First-principles data

Crystal; Space group; System; Functional; Remark; Result
B20 cobalt monosilicide; -; Ga_Co; r²SCAN; not checked against measurements; "relaxation volume 7.4 Å³; formation energy sensitivity to equibiaxial tensile strain in the (001) plane, ∂E_form/∂ε -140 meV/%; dE_f/dε (uniaxial stress ∥ [100], tensile ε > 0) -51 meV/%"
InP; F-43m; Y on In's site at the intrinsic stacking fault on (111), charge 0; r2SCAN (VASP); -; relaxation volume far from the fault 10.0 Å³
TiAl3 (titanium trialuminide); I4/mmm; H hopping between interstitial positions, at the highest saddle for diffusion within the (001) plane, H next to 2 Al and 1 Ti; r²SCAN; rough, from a coarse k-mesh; relaxation volume 2.1 Å³
InGaZnO4 (IGZO); P2/m; (N_O + v_O) complex, with its cations ordered, in its lowest form at each charge; DD-r2SCAN; "the pair may not be bound; not checked against measurements"; "V_rel (q = +2, E_F = VBM) 6.3 Å³; ΔV_rel (q = +2, E_F = E_C) 13.7 Å³"
wurtzite GaN; P63mc; Pb on Ga's site, in its lowest form at each charge; r²SCAN; not checked against measurements; "V_rel (q = +1, E_F = VBM) 10.7 Å³; ΔV_rel (q = +1, E_F = E_C) 16.4 Å³; dΔE_f/dε for (001) in-plane biaxial strain (positive in tension), q = +1, ε_F = 0 at the VBM -232 meV/%; formation energy change per unit tensile strain under [100] uniaxial stress, q = +1, E_F at the valence band maximum -78 meV/%"
W (tungsten); Im-3m; Mg_W; r²SCAN; -; "ΔV_rel, 216-site supercell 0.3 Å³; d_min(defect–W) 2.79 Å; Q_Bader(Mg), defect atom 1.59 e"
Mo3Si (trimolybdenum silicide); Pm-3n; V_Si–F complex, F next to 5 Mo; r²SCAN; rough, from a coarse k-mesh; relaxation volume 0.7 Å³
4H-silicon carbide; -; (As_Si + v_C) complex, in its lowest form at each charge; DD-r2SCAN; not checked against measurements; "relaxation volume of the defect with charge 0 1.4 Å³; rate of change of formation energy with (001) in-plane biaxial tensile strain at charge 0 11 meV/%; strain sensitivity of the defect formation energy under [100] uniaxial tensile stress, signed minimum over orientations (q = 0) -71 meV/%; dE_f/dε for uniaxial stress ∥ [100] (ε > 0 in tension, q = 0, max. over orientations) 156 meV/%"